Calculated properties

PBEsol run on α-cristobalite SiO2(101) with 4.9 single silanols per nm², band of the Si-O stretch of OH bonded to Si (mixed with the bend of OH bonded to Si; the lower in wavenumber of 2 such; one mode per cell) at the reacting site after the step O-H* + MoCl5 → O-MoCl4* + HCl, 1.6 nm² cell (remark: the product may have lower forms) finished: mean length of the stretching bonds = 1.633 Å
rev-vdW-DF2 run on β-Si3N4(0001) with 6.0 NH2 and 6.0 NH per nm², band of the Si-N stretch of NH2 bonded to Si (2 modes per cell) at the reacting site after the step N-H* + Mo(NtBu)2(NMe2)2 → N-Mo(NtBu)2(NMe2)* + HNMe2, 1.5 nm² cell (remark: the product may have lower forms) finished: mean length of the stretching bonds = 1.735 Å